Simulation summary

intermetallic Nb6Zn2Mg3In in I4mm, tetragonal by PET-OMat-S (machine-learned potential) → formation enthalpy 0.1 eV atom⁻¹
Y3GaSi3 in Imm2 by r2SCAN+SOC (remark: doubtful: it includes the strain energy of another functional's geometry) → formation enthalpy -0.8 eV atom⁻¹